Simulation summary

PBEsol (partly with r2SCAN force constants) + T-matrix and Boltzmann transport predicts that substitutional O (OSi) in elemental silicon-I (neutral, O relaxed off-center, resembling a vacancy-interstitial pair) (remark: the same calculation in r2SCAN missed its lab check; rough, as it's largely extrapolated to long waves; from a small supercell, whose images affect the defect strongly) has a lattice thermal conductivity at 300 K (1e21 defects/cm³) of 12.8 W/(m K).
HSE predicts that N on O's site in alpha-quartz SiO2 (space group P3221) (net spin 1 μB at charge 0 and 0 μB at charge -1) (remark: such energies were too low in their lab check) has a vertical emission energy if radiative (electron capture at charge 0) of 2.73 eV, a vertical photoionization energy (electron release from charge -1) of 5.38 eV, a vertical emission energy if radiative (hole capture at charge -1) of 2.45 eV and a vertical photoionization energy (hole release from charge 0) of 5.10 eV.
RPBE predicts that off-center Cl on Cu's site in Al3Cu2 (space group P-3m1) (remark: not checked against measurements) has a formation energy relative to that of Cl's most stable site (extreme Cu-rich limit, where a native defect costs no energy) of 0.00 eV, a formation energy relative to that of Cl's most stable site (extreme Al-rich limit, where a native defect costs no energy) of 0.00 eV and a formation energy relative to that of Cl's most stable site (chemical potentials midway between their two extremes) of 0.00 eV.
r2SCAN with HSE06 band edges predicts that substitutional In on the Li site (InLi) in ferroelectric lithium metatantalate (space group R3c) (using elemental reference phases for the atomic chemical potentials) (remark: not checked against measurements) has a formation energy with Fermi level in mid gap of 0.97 eV and a most stable charge with Fermi level in mid gap of 2 e.
r²SCAN gives C on N's site next to O on N's site in wurtzite AlN (space group P63mc) (charge 0, atom: C with 4 Al at 1.88 to 1.90 Å, part of the defect) a Bader charge of C (ground state) of -2.93 e.
HSE gives a Si DB backed by three Si atoms near the Si(001)/HfSiO4 interface (0.6 Å deep in Si, interface 2, bottom Si(001)/HfSiO4 interface) (remark: one site in one model; this method failed its lab check) a transition level above valence band of amorphous HfSiO4 (0/-1) of 4.18 eV and a transition level below conduction band of amorphous HfSiO4 (0/-1) of 1.72 eV.
r2SCAN on PBEsol geometries predicts that randomly placed Si atoms on Ir sites in iridium monosilicide (space group Pnma) (concentration 6% on the iridium sublattice, 3.0 per 100 sites overall) (remark: a cell changed shape, which a film might not allow) has a rough share of the projected density of states at the Fermi level (on Si) of 14 % and a rough share of the projected density of states at the Fermi level (on Ir) of 86 %.
RPBE//r2SCAN+rVV10 predicts that the reaction Zr* + F* + CH4(g) → Zr(CH3)* + HF(g) at a top Zr atom (originally bonded to 6 F) on β-ZrF4(100) surface (surface area of 1.54 nm² per cell) (remark: not checked against measurements) has a reaction energy of the ligand's uptake of 2.50 eV.
RPBE//rev-vdW-DF2 predicts that N2H4* dissociation to NH2NH* and H* on the Ru(0001) surface with 1.3 preadsorbed EtCp ligands per nm² (in-plane cell area 1.59 nm²) (remark: not checked against measurements) has a reaction energy (each species adsorbed separately) of -0.43 eV.
rev-vdW-DF2//r2SCAN+rVV10 predicts that the etch step *IrF2 + *F → IrF3(g) (the Ir is an adatom, and takes F from the terrace) on Ir(111) with a terrace F coverage of 1.0 nm⁻² (surface area of 1.02 nm² per cell) (remark: not checked against measurements; a structure isn't fully relaxed; the open-shell product is less sure) has a reaction energy (to the separated products) of 3.71 eV and a desorption energy of the gaseous product of 4.01 eV.
HSE06 on r2SCAN geometries gives Ru diffusing by the vacancy mechanism in niobium subnitride (space group P-31m) (on the Nb sublattice, in a pair with one Nb vacancy) (remark: not checked against measurements; a structure wasn't relaxed in its final electronic state; a hybrid on so coarse a k-mesh is unreliable in a metal; activation energies built on it missed their lab check) a migration barrier (within the (001) plane) of 2.97 eV.
transition-state theory on PBE0-D3(BJ) predicts that the gas-phase reaction Si(NMe2)3(OEt) → Si(NMe2)3(OH) + C2H4 (remark: not checked against measurements) has a log10 of the high-pressure rate constant in s⁻¹ (200 °C) of -15.8, a log10 of the high-pressure rate constant in s⁻¹ (300 °C) of -10.7 and a log10 of the high-pressure rate constant in s⁻¹ (400 °C) of -7.0.
rev-vdW-DF2 gives CH3CH adsorbed on Co(0001) (remark: this method missed its lab check) a formation energy (against CH4(g) and H2(g)) of 1.37 eV.
CCSD(T)//PBE0-D3(BJ) predicts that the gas-phase reaction Ti(NHMe)(NMe2)3 → TiH(NMe2)3 + HN=CH2 (remark: not checked against measurements) has an activation enthalpy at 298 K (one step) of 199.4 kJ/mol.
ωB97M-V/SMD//B3LYP-D4 with no outer waters predicts that aqueous [Zn(CH2N5)(OH)(H2O)2] (distorted tetrahedral, singlet, ligand bound by 1 ring N; ligand, in any protonation state: 5-aminotetrazolate) has an intrinsic atomic orbital charge on Zn of 1.54 e, an intrinsic atomic orbital charge on the 5-aminotetrazolate ligand of -0.81 e, a mean intrinsic atomic orbital charge per water ligand of 0.04 e, an intrinsic atomic orbital charge on the hydroxide ligand of -0.82 e and an intrinsic atomic orbital charge on the most positive H of 0.441 e.
LAK + a wind-force scattering model predicts that the jump of one host Si atom into a neighboring Si vacancy in OsSi (space group Pm-3m) (2.94 Å jump with fractional vector 1, 0, 0) (remark: the same calculation in r2SCAN missed its lab check; the scattering model may not suit this case; the calculated sign isn't robust; its sign is often wrong in transition metals) has an electron-wind coefficient K, the wind's effective charge times the resistivity (negative if pushed along the electron flow) (current along the jump) of -25 μΩ cm.